compound  symmetry  functional  computed largest spacing between adjacent energy levels near the Fermi level [eV]  computed energy of the lowest unoccupied state relative to the highest occupied state [eV]
MgH₂OCl₂  Pnma  r2SCAN+rVV10  6.244  6.244